DFT results

| Formula | Symmetry | System | Functional | Remark | Result |
|---|---|---|---|---|---|
| Ge2 La4 S1 Se1 | No. 65 | pressure: 1 GPa | DFT (r2SCAN) | - | cell length a 8.654 Å; lattice constant b 12.20 Å; unit-cell parameter c 4.324 Å; ρ_calc 5.906 g/cm^3; ⟨d_NN⟩ 3.037 Å; min. La–1NN distance 3.022 Å |
| ordered Ag3Al0.5Ga1.5 | No. 8 | - | DFT-LDA | doubtful: it includes the strain energy of another functional's geometry | enthalpy of formation -0.03 eV per atom |
| Al1 Co4 U1 | No. 216 | - | DFT (r2SCAN) | - | volume per atom 12.8 A^3/atom |
| Ba1 O8 P2 Se1 | No. 12 | - | MACE-MPA-0 (machine-learned potential) | without LO-TO splitting | ω_max(Γ) 1104 cm^-1 |
| PtZrMoSe6 | P3m1 | - | hybrid DFT (HSE06) | doubtful: it includes the strain energy of another functional's geometry | enthalpy of formation -0.75 eV per atom |
| B19 TiAu | Pmma | +1.5% uniaxial strain along [010], other dimensions held | DFT (r2SCAN) | - | net magnetic moment μ 0.59 μ_B/atom |
| B1 N2 Sc1 | No. 160 | - | DFT (r2SCAN) | without LO-TO splitting | ω_max(Γ) 1003 cm^-1 |
| Bi1 Cu1 Ni8 Sn2 | No. 156 | - | PET-OMat-S (machine-learned potential) | - | enthalpy of formation 0.00 eV per atom |
| Br1 Cu1 O1 | No. 33 | in the unit cell of CuOCl | r²SCAN+D3(BJ) | - | ⟨d_NN⟩ 2.000 Å; avg. 1NN shell distance (Br site) 2.357 Å |
| N3 Nb1 Ta2 | No. 174 | - | LAK | doubtful: it includes the strain energy of another functional's geometry | enthalpy of formation -1.29 eV per atom |
| Co1 O2 Se2 Sr2 Zn1 | No. 156 | - | DFT (PBEsol) | - | largest atomic spin magnetic moment 2.194 Bohr magnetons |
| Co20 Fe1 Mn1 Pt2 | No. 38 | - | SevenNet-0 (machine-learned potential) | without LO-TO splitting | ω_max(Γ) 282 cm^-1 |
| Cu3Au-type TiPt3 | - | -3% [110] uniaxial strain | LAK | - | mean Fermi velocity ⟨v_F⟩ 2.777 10⁵ m/s; strain energy 14.10 meV/atom; axial stress under uniaxial loading (tensile positive) -10.66 GPa |
| K1 Li2 Na1 Rb4 Te4 | No. 121 | in the unit cell of Rb4NaAgLi2Te4 | DFT (PBEsol) | - | calculated direct band gap 2.391 eV |
| Pb3 S6 Sn1 Zn2 | No. 156 | - | DFT (PBEsol) | - | ρ_calc 6.715 g/cm^3; ⟨d_NN⟩ 2.713 Å; cell length a 3.916 Å; unit-cell parameter c 19.80 Å; ⟨d⟩ from the Zn site to its 6 NNs 2.633 Å |
| Cd5S2Se3 | I4/mmm | - | DFT (PBEsol) | - | N(E) within ~0.2 eV of E_F 0.213 states/eV per atom |